DFT results

Within HSE06 hybrid DFT, Al substituting for Pt in BaPt (space group P63/mmc) (12.5% Al) is found to have a calculated gap between filled and empty levels of 0.000 eV.
Within r2SCAN meta-GGA, the neutral V_Al defect in La₂FeAlO₆ (space group I4/m) (40 atoms per supercell) (remark: not the ground state) is found to have a calculated gap between filled and empty levels of 0.000 eV.
Au substituting for Zn (site 3 of 5) in Be5Zn5S8Te2 (space group Cm) (1 in 10) was studied in RS-DDH, where its calculated gap between filled and empty levels equals 0.000 eV.
The Cd_Cu defect in Pt₂CuS₄ (space group P2/m) (1 in every 4 substituted) was studied in rev-vdW-DF2, where its calculated gap between filled and empty levels equals 0.000 eV.